DFT results

[r²SCAN] GaAl3N4 [Cm]: average linear thermal expansion coefficient at 200 K = 1.8 10⁻⁶/K, average linear thermal expansion coefficient at 300 K = 3.3 10⁻⁶/K, average linear thermal expansion coefficient at 400 K = 4.2 10⁻⁶/K, average linear thermal expansion coefficient at 500 K = 4.8 10⁻⁶/K, average linear thermal expansion coefficient at 700 K = 5.4 10⁻⁶/K, average linear thermal expansion coefficient at 1000 K = 5.7 10⁻⁶/K
[r²SCAN] stannite Cu2HgSe4Sn: average linear thermal expansion coefficient at 1000 K = 10.4 10⁻⁶/K, average linear thermal expansion coefficient at 1300 K = 10.5 10⁻⁶/K
[r²SCAN] cubic scandium sesquioxide [No. 206]: average linear thermal expansion coefficient at 1000 K = 9.0 10⁻⁶/K, average linear thermal expansion coefficient at 1300 K = 9.2 10⁻⁶/K
[r²SCAN] tetragonal Mg2Rh [No. 139]: average linear thermal expansion coefficient at 1000 K = 12.8 10⁻⁶/K
[r²SCAN] cubic ordered In1.5Ga0.5O3 [No. 206]: average linear thermal expansion coefficient at 100 K = 2.7 10⁻⁶/K, average linear thermal expansion coefficient at 200 K = 5.9 10⁻⁶/K, average linear thermal expansion coefficient at 300 K = 7.5 10⁻⁶/K, average linear thermal expansion coefficient at 400 K = 8.2 10⁻⁶/K, average linear thermal expansion coefficient at 500 K = 8.7 10⁻⁶/K, average linear thermal expansion coefficient at 700 K = 9.1 10⁻⁶/K
[r²SCAN] thortveitite (scandium pyrosilicate): average linear thermal expansion coefficient at 1300 K = 4.8 10⁻⁶/K
[r2SCAN+rVV10] stannite CdCu2SiTe4: average linear thermal expansion coefficient at 1300 K = 9.3 10⁻⁶/K
[r²SCAN] D03 TaW3: average linear thermal expansion coefficient at 1000 K = 4.9 10⁻⁶/K, average linear thermal expansion coefficient at 1300 K = 4.9 10⁻⁶/K
[r²SCAN] CoPt3 [Pm-3m]: average linear thermal expansion coefficient at 1000 K = 10.0 10⁻⁶/K, average linear thermal expansion coefficient at 1300 K = 10.0 10⁻⁶/K
[r²SCAN] orthorhombic AsO5P [No. 19]: average linear thermal expansion coefficient at 1000 K = 7.9 10⁻⁶/K
[r²SCAN] hexagonal dipalladium silicide (Pd2Si) [No. 189]: average linear thermal expansion coefficient at 100 K = 9.6 10⁻⁶/K, average linear thermal expansion coefficient at 200 K = 12.5 10⁻⁶/K, average linear thermal expansion coefficient at 300 K = 13.4 10⁻⁶/K, average linear thermal expansion coefficient at 400 K = 13.8 10⁻⁶/K, average linear thermal expansion coefficient at 500 K = 13.9 10⁻⁶/K, average linear thermal expansion coefficient at 700 K = 14.1 10⁻⁶/K [expt.: linear thermal expansion coefficient = 15.5 10⁻⁶/K]
[r²SCAN] zinc-blende BeSe [F-43m]: average linear thermal expansion coefficient at 100 K = 2.1 10⁻⁶/K, average linear thermal expansion coefficient at 200 K = 5.6 10⁻⁶/K, average linear thermal expansion coefficient at 300 K = 7.7 10⁻⁶/K, average linear thermal expansion coefficient at 400 K = 8.8 10⁻⁶/K, average linear thermal expansion coefficient at 500 K = 9.4 10⁻⁶/K, average linear thermal expansion coefficient at 700 K = 9.9 10⁻⁶/K
[r²SCAN] FeSi-type ruthenium monosilicide [No. 198]: average linear thermal expansion coefficient at 100 K = 2.6 10⁻⁶/K, average linear thermal expansion coefficient at 200 K = 4.8 10⁻⁶/K, average linear thermal expansion coefficient at 300 K = 5.6 10⁻⁶/K, average linear thermal expansion coefficient at 400 K = 5.9 10⁻⁶/K, average linear thermal expansion coefficient at 500 K = 6.1 10⁻⁶/K, average linear thermal expansion coefficient at 700 K = 6.3 10⁻⁶/K
[r²SCAN] cubic bismuth orthosilicate (Bi4Si3O12) [No. 220]: average linear thermal expansion coefficient at 1000 K = 7.6 10⁻⁶/K, average linear thermal expansion coefficient at 1300 K = 7.7 10⁻⁶/K
[r²SCAN] hexagonal ditungsten nitride (W2N) [No. 194]: average linear thermal expansion coefficient at 1000 K = 5.6 10⁻⁶/K, average linear thermal expansion coefficient at 1300 K = 5.7 10⁻⁶/K
[r²SCAN] hexagonal niobium digermanide (NbGe2) [No. 180]: average linear thermal expansion coefficient at 1000 K = 10.4 10⁻⁶/K, average linear thermal expansion coefficient at 1300 K = 10.5 10⁻⁶/K
[r2SCAN+rVV10] nevskite (BiSe) [P-3m1]: average linear thermal expansion coefficient at 100 K = 13.7 10⁻⁶/K, average linear thermal expansion coefficient at 200 K = 15.0 10⁻⁶/K, average linear thermal expansion coefficient at 300 K = 15.3 10⁻⁶/K, average linear thermal expansion coefficient at 400 K = 15.4 10⁻⁶/K, average linear thermal expansion coefficient at 500 K = 15.4 10⁻⁶/K, average linear thermal expansion coefficient at 700 K = 15.5 10⁻⁶/K
[r²SCAN] delafossite copper scandium oxide [No. 166]: average linear thermal expansion coefficient at 1000 K = 5.8 10⁻⁶/K, average linear thermal expansion coefficient at 1300 K = 5.9 10⁻⁶/K
[r²SCAN] TiGe2 [P6222]: average linear thermal expansion coefficient at 1000 K = 13.8 10⁻⁶/K
[r²SCAN] cubic ordered Zr0.25Ti0.75N [No. 221]: average linear thermal expansion coefficient at 1000 K = 10.8 10⁻⁶/K, average linear thermal expansion coefficient at 1300 K = 10.9 10⁻⁶/K
[r²SCAN] La3NiInS7 [P63]: average linear thermal expansion coefficient at 1000 K = 9.9 10⁻⁶/K, average linear thermal expansion coefficient at 1300 K = 10.0 10⁻⁶/K
[r²SCAN] luzonite-type In0.25Ga0.75P: average linear thermal expansion coefficient at 100 K = 1.6 10⁻⁶/K, average linear thermal expansion coefficient at 200 K = 4.3 10⁻⁶/K, average linear thermal expansion coefficient at 300 K = 5.4 10⁻⁶/K, average linear thermal expansion coefficient at 400 K = 5.9 10⁻⁶/K, average linear thermal expansion coefficient at 500 K = 6.1 10⁻⁶/K, average linear thermal expansion coefficient at 700 K = 6.3 10⁻⁶/K
[r²SCAN] calciotantite (CaO11Ta4): average linear thermal expansion coefficient at 100 K = 1.9 10⁻⁶/K, average linear thermal expansion coefficient at 200 K = 3.4 10⁻⁶/K, average linear thermal expansion coefficient at 300 K = 4.4 10⁻⁶/K, average linear thermal expansion coefficient at 400 K = 5.0 10⁻⁶/K, average linear thermal expansion coefficient at 500 K = 5.3 10⁻⁶/K, average linear thermal expansion coefficient at 700 K = 5.7 10⁻⁶/K
[r2SCAN+rVV10] 1T-Ta2CS2 [P-3m1]: average linear thermal expansion coefficient at 100 K = 4.2 10⁻⁶/K, average linear thermal expansion coefficient at 200 K = 6.3 10⁻⁶/K, average linear thermal expansion coefficient at 300 K = 7.3 10⁻⁶/K, average linear thermal expansion coefficient at 400 K = 7.7 10⁻⁶/K, average linear thermal expansion coefficient at 500 K = 8.0 10⁻⁶/K, average linear thermal expansion coefficient at 700 K = 8.2 10⁻⁶/K